{"formula": "ordered KMg0.5Cd0.5As", "sg": "P-4m2", "xc": "PET-OMAD-S (machine-learned potential)", "remark": "without LO-TO splitting", "maximum zone-center phonon frequency (no LO-TO splitting) [cm⁻¹]": 256}
{"formula": "ordered In0.25Al0.75Sb", "sg": "R3m", "xc": "r²SCAN", "remark": "without LO-TO splitting", "maximum zone-center phonon frequency (no LO-TO splitting) [cm⁻¹]": 326}